DFT results

formula  space group  case  method  result
ordered In₀.₅Al₀.₅P₀.₅Sb₀.₅  P3m1  -  LDA+SOC  calculated band gap 0.00 eV
TaWN2  P-6m2  -1.2% biaxial strain in the (0001) plane  r2SCAN meta-GGA  lowest optical phonon at the zone centre (negative if imaginary) 131.6 cm⁻¹